First-principles data

Formula; Symmetry; System; Functional; Intragrain lattice thermal conductivity along a for a grain size of 100 nm [W/(m·K)]; Intragrain lattice thermal conductivity along b for a grain size of 100 nm [W/(m·K)]; Single-grain lattice thermal conductivity κl (c axis, 100 nm grain) [W/(m·K)]
La2AlCrO6; C2/m, No. 12; at 600 K; r2SCAN+U; 2.5; 3.0; 2.9
BaP2O6; P21/c; at 600 K; r2SCAN; 0.65; 1.1; 0.73
CaYAgSe3; P21/m, No. 11; at 300 K; r2SCAN+rVV10; 0.96; 1.5; 0.77
Ca3Ga4O9; Cmm2, No. 35; at 600 K; r2SCAN; 1.4; 1.4; 1.4
CoGeTeO6; P-31c; at 300 K; r2SCAN+U; 8.9; 8.9; 5.5
BaSrGaGeN; P21/m, No. 11; at 600 K; r2SCAN+rVV10; 0.95; 1.9; 0.84
rhodochrosite (MnCO3); R-3c, No. 167; at 600 K; r2SCAN+U; 3.1; 3.1; 2.7
AlSe; P63mc, No. 186; at 300 K; r2SCAN+rVV10; 16; 16; 0.70
Ba2TmInSe5; Cmc21, No. 36; at 300 K; r2SCAN+rVV10; 2.3; 0.66; 0.94
NiScGaO4; Imma, No. 74; at 600 K; r2SCAN+U; 6.5; 8.2; 6.5
SrCaMnGaO5; C2, No. 5; at 600 K; r2SCAN+U; 1.8; 2.1; 2.0
HfTi2S6; P-31m; at 300 K; r2SCAN+rVV10; 3.4; 3.4; 0.86